Compound & Space group & Functional & Remark & Result & measured \\
\hline
LiHg2AlPo4 & I-4 & r2SCAN meta-GGA & - & calculated least direct gap 0.21 eV & - \\
KSbO(OH)4 & P-1 & HSE06 hybrid DFT & - & calculated least direct gap 5.27 eV & - \\
RbNaAl2Te4 & P4/nbm & HSE06 hybrid DFT & - & calculated least direct gap 2.22 eV & - \\
Ho6WO12 & R-3 & HSE06 hybrid DFT & 4f levels left out & calculated least direct gap 4.55 eV & - \\
KHg2NbMo2Te3Se3 & P31m & HSE06 hybrid DFT & - & calculated least direct gap 1.02 eV & - \\
HfMo3O8 & P3m1 & HSE06 hybrid DFT & - & calculated least direct gap 2.05 eV & - \\
BaMgTe2 & I-42d & r2SCAN+rVV10 & - & calculated least direct gap 2.00 eV & - \\
Hf2ON2 & P1 & HSE06 hybrid DFT & - & calculated least direct gap 3.29 eV; density 10.48 g/cm³; energy above competing phases 8 meV/atom & - \\
CsW2(NO2)F14 & Pa-3 & HSE06 hybrid DFT & - & calculated least direct gap 5.71 eV & - \\
Ag2ZnGeTe4 & Pc & HSE06+D3 & - & calculated least direct gap 1.18 eV; density 6.17 g/cm³; energy above competing phases 24 meV/atom & - \\
GdAu3O6 & P-3m1 & HSE06 hybrid DFT & - & calculated least direct gap 3.64 eV; calculated band gap with spin-orbit coupling 3.25 eV; density 9.64 g/cm³; energy above competing phases 1 meV/atom & - \\
BIBO (BiB3O6) & - & HSE06 hybrid DFT & - & calculated least direct gap 5.80 eV; density 4.72 g/cm³; energy above competing phases -3 meV/atom & density = 5.033 g/cm³ (α, single crystal) \\
Cs4VSe4 & P42/nmc & HSE06 hybrid DFT & - & calculated least direct gap 1.95 eV; calculated band gap with spin-orbit coupling 1.79 eV & - \\
TmRhZrRuTe2 & R3m & HSE06 hybrid DFT & 4f levels left out & calculated least direct gap 1.20 eV & - \\
K4Zn2Sn12Ge9 & P42/mmc & HSE06 hybrid DFT & - & calculated least direct gap 0.78 eV & - \\
MgCdO2 & R-3m & r2SCANh & - & calculated least direct gap 3.37 eV; calculated band gap with spin-orbit coupling 2.90 eV; density 6.32 g/cm³; energy above competing phases 61 meV/atom & - \\
Si7As5 & P2/m & HSE06 hybrid DFT & - & calculated least direct gap 1.75 eV & - \\
Co2Mn5O8 & P21 & r2SCAN+U & - & calculated least direct gap 0.17 eV & - \\
RbBa2SiO4F & I4/mcm & HSE06 hybrid DFT & - & calculated least direct gap 6.24 eV & - \\
HfSnO3 & R3m & HSE06 hybrid DFT & - & calculated least direct gap 3.74 eV; calculated band gap with spin-orbit coupling 3.72 eV & - \\
V2S5 & P1 & HSE06 hybrid DFT & - & calculated least direct gap 0.06 eV & - \\
Ca3Fe2O7 & P21 & HSE06 hybrid DFT & - & calculated least direct gap 0.62 eV & - \\
Sb2O2BrF & P-1 & HSE06 hybrid DFT & - & calculated least direct gap 4.01 eV & - \\
ZnTiWO6 & P1 & HSE06 hybrid DFT & - & calculated least direct gap 4.97 eV; density 5.87 g/cm³ & - \\